First-principles data

Ta5WMo6 (space group Immm)
functional: DFT-HSE06
density of states within about 0.4 eV of the Fermi level: 0.517 states/eV per atom

RhSc₂Zn (space group Fm3̄m), neutral scandium on the zinc site, 32 atoms per supercell
functional: DFT-r2SCAN
density of states within about 0.4 eV of the Fermi level: 0.671 states/eV per atom